{"formula": "gas-phase reaction InCl3(NMe3) → InCl3 + NMe3", "xc": "PBE0-D3(BJ)", "In-N internuclear distance to the outgoing ligand in the undissociated reactant [Å]": 2.278, "total WMBO to the leaving ligand": 0.38, "relaxed bond force constant k_relaxed for the bond that dissociates [N/m]": 110, "sum of Bader atomic charges over the leaving ligand in the reactant [e]": 0.16, "electronic bond dissociation energy without fragment relaxation [kJ mol⁻¹]": 176}